With DFT-HSE06, we obtain for C8H7NO6 in P21/m a calculated smallest direct gap of 4.29 eV and a calculated band gap in the presence of spin-orbit coupling of 4.23 eV.

With r²SCAN+U, we obtain for MnFe(PO4)2 in Pmn21 a mean Bader basin volume V_Bader of Mn of 8.4 Å³, a mean Bader basin volume V_Bader of Fe of 8.0 Å³, a mean Bader basin volume V_Bader of P of 2.7 Å³ and a mean Bader basin volume V_Bader of O of 14.6 Å³.

With DFT-r2SCAN, we obtain for Cs2Cd(SeO3)2 in R-3m a me* of 0.70 m_e.

Calculations on Li3CrO4Cl in P4/nmm with DFT-r2SCAN yield a principal component of the electric field gradient at the chromium site of -2.19 ×10²¹ V/m², a chromium electric field gradient (EFG) asymmetry parameter of 0.00, a Cr quadrupolar coupling magnitude of 7.96 MHz, a highest Cr NQR frequency of 3.98 MHz, a principal component of the electric field gradient at the chlorine site of -1.38 ×10²¹ V/m² and a chlorine electric field gradient (EFG) asymmetry parameter of 0.00.

Calculations on niobium platinum selenide (NbPtSe5) in Cmcm with r²SCAN+rVV10 yield a nearest-neighbour bond length d(Pt–Se) of 2.49 Å and a nearest-neighbour bond length d(Nb–Se) of 2.62 Å.

Calculations on KCuZrTe2S in Cmcm with r²SCAN+rVV10 yield a 5s-projected electron count per Te site in the occupied bands of 1.8, an occupied Te 5s band center relative to the Fermi level of -11.36 eV, a 5p-projected electron count per Te site in the occupied bands of 4.7, an occupied Te 5p band center relative to the Fermi level of -2.84 eV, a 3p-projected electron count per S site in the occupied bands of 4.9 and an occupied S 3p band center relative to the Fermi level of -4.04 eV.

Calculations on Ti3PtAl2C in Fd-3m with DFT-r2SCAN yield a 3d-projected electron count per Ti site in the occupied bands of 2.8, an occupied Ti 3d band center relative to the Fermi level of -1.84 eV, a 5d-projected electron count per Pt site in the occupied bands of 9.0, an occupied Pt 5d band center relative to the Fermi level of -4.45 eV, a 3p-projected electron count per Al site in the occupied bands of 2.5 and an occupied Al 3p band center relative to the Fermi level of -3.27 eV.

With DFT-HSE06, we obtain for Sn2OF2 in C2/m a calculated Eg of 3.1 eV.